Computed values

formula & space group & system & theory & calculated VBM–CBM gap [eV] \\
\hline
ordered Ta₀.₅Nb₀.₅O₂ & Pmn2₁, #31 & pressure: 5 GPa & LDA & 0.0 \\